crystal, symmetry, case, method, remark, result
diffusion of the interstitial H along the coincidence interface of C54 TiSi2(001) with N-terminated wurtzite AlN(000-1), -, "surface unit cell ratio 4:9, rotation angle 0.1°, AlN strain 2.5% and 1.9%, axis convention a < b < c", RPBE, the same calculation in r2SCAN missed its lab check; an idealized interface; some host atoms leave their sites in the lowest form, "migration barrier (along [110]) 0.87 eV; migration barrier (in the plane, perpendicular to [110]) 0.92 eV; migration barrier in the easiest direction minus the bulk's 0.49 eV; migration barrier in the easiest direction minus the bulk's, plus the segregation energy -0.26 eV"
"TiO2 (α-PbO2 prototype, 16 f.u.) with 1 Bi-for-Ti and 1 Ta-for-Ti substitutions", -, "minimum-energy configuration among those examined, symmetry P1, at zero applied stress", r²SCAN+rVV10, not checked against measurements; the α-PbO2-type cell's phonons weren't tested, shortest lattice constant 4.602 Å; middle lattice constant 4.952 Å; longest lattice constant 5.547 Å; volume per formula unit 31.60 Å³; largest displacement from an ideal site 0.41 Å
protolysis reaction IrF6(g) + CH3C(O)OH(g) → Ir(CH3C(O)O)F5(g) + HF(g), -, -, transition-state theory with Eckart tunneling on PW6B95-D3(BJ)//ωB97X-D3(BJ), the same calculation in ωB97M-V missed its lab check on rates; strong spin-orbit coupling is left out, "log10 of the rate constant in cm³ molecule⁻¹ s⁻¹ (100 °C, high-pressure limit) -29.6; log10 of the rate constant in cm³ molecule⁻¹ s⁻¹ (200 °C, high-pressure limit) -26.0; log10 of the rate constant in cm³ molecule⁻¹ s⁻¹ (300 °C, high-pressure limit) -23.6; log10 of the rate constant in cm³ molecule⁻¹ s⁻¹ (400 °C, high-pressure limit) -21.9"
amorphous In-Ga-Zn oxide (In:Ga:Zn = 2:1:3), -, "O atom (neighbours Ga at 2.01 Å (which has 4 O), Ga at 2.01 Å (4 O), Zn at 2.06 Å (4 O), Zn at 2.14 Å (4 O); 2.21 Å from the defect) at an O vacancy (charge +2; the missing O was bonded to 1 In, 1 Ga and 2 Zn; nearest metals Zn at 2.1 Å, Zn at 2.2 Å, In at 2.4 Å, Ga at 2.5 Å and In at 3.0 Å)", LAK with a full core hole on r²SCAN geometries, such values missed their lab check; a learned potential made the glass, shift of the onset of the O K-edge absorption (relative to the same atom without the defect) -0.02 eV; shift of the centroid of the O K-edge absorption (relative to the same atom without the defect) -0.61 eV
"indium zinc oxide (amorphous, 1 In per 2 Zn)", -, "O atom (bonded to 2 In and 2 Zn; 3.01 Å from the defect) at an O vacancy holding one H (charge +1; as H on metal; the missing O was bonded to 2 In and 2 Zn; nearest metals Zn at 1.9 Å, In at 2.0 Å, Zn at 2.3 Å, In at 2.4 Å and Zn at 3.3 Å)", LAK on r²SCAN geometries, such values missed their lab check; a learned potential made the glass, quadrupole coupling C_Q of ¹⁷O 2.18 MHz
4H-SiC (P63mc) with S on 1.56% of the C sites (7.6×10²⁰ cm⁻³), -, "periodic array of neutral dopants, site beside 4 Si (hexagonal), at the undoped r2SCAN lattice, lowest competing form, site symmetry 3m", r2SCAN, not checked against measurements, energy relative to the preferred form with site symmetry m 0.19 eV; mean nearest-neighbor distance of S 2.204 Å; shortest nearest-neighbor distance of S 2.187 Å; longest nearest-neighbor distance of S 2.210 Å; displacement of S from the lattice site 0.02 Å
amorphous phase of In-Ga-Zn-O with 1:1:2 cation stoichiometry, -, "O atom (bonded to 1 In and 2 Zn at 1.94 to 2.09 Å), defect-free, melt-quenched sample 7", r2SCAN, "such values missed their lab check; a learned potential made the glass; the sign means little, as η is near 1", quadrupole coupling C_Q of ¹⁷O 4.34 MHz; field-gradient asymmetry η 0.90
Mo, No. 229, "ordered substitutional alloy with Bi occupying 1/16 of the Mo sites, Mo15Bi cell in Pm-3m, no net charge", PBEsol, -, mean lattice constant a (of the host's cell) 3.160 Å
adsorbed palladium cluster of 6 atoms on clean ZrN(100), -, not reacted with the substrate, PBEsol, the same calculation in r2SCAN+rVV10 missed its lab check; the flat form isn't level, energy of the heaped or upright form less the flat-lying form -0.47 eV
PtSi, No. 62, "(101) cleavage, MnP-type, b < a < c, cleaved between atomic layers 0.78 Å apart, both faces Si-terminated", PBEsol on rescaled r²SCAN geometries, "not checked against measurements; in r2SCAN the structure is unstable, or nearly so, even before it's strained", "relaxed work of separation (both faces together, in the 1×1 cell) 2.96 J/m²; rigid work of separation (both faces together, unrelaxed) 3.44 J/m²; peak traction (in rigid separation, estimated at r2SCAN's peak opening) 28.4 GPa"
"ZnO(0001) (wurtzite, hydroxylated, 5.6 bridging OH/nm²)", -, "surface Zn atom (bonded to 3 O, and to O of the adsorbate; 1.4 Å below the adsorbate-free surface's top heavy atom; one of 2 alike) beside intact adsorbed Mo(CO)6, coverage 0.92 × 10¹⁴ cm⁻²", r²SCAN ΔSCF on r²SCAN+rVV10 geometries, "its lab check passed, but had no case like this; the slab has an unscreened polarization field; the slab's own field lowers the top's lines by roughly 0.2 eV against the substrate's; a bond of the surface opens", core-level Zn 2p3/2 binding-energy shift (relative to the substrate's own line) 0.22 eV; initial-state part of the Zn 2p3/2 shift (relative to the substrate's own line) 0.18 eV
amorphous phase of In-Ga-Zn-O with 3:2:1 cation stoichiometry, -, "O atom (bonded to 2 In and 1 Ga at 1.88 to 2.20 Å), defect-free, melt-quenched sample 5", HSE06 on r²SCAN geometries, such values missed their lab check; a learned potential made the glass, quadrupole coupling C_Q of ¹⁷O 4.83 MHz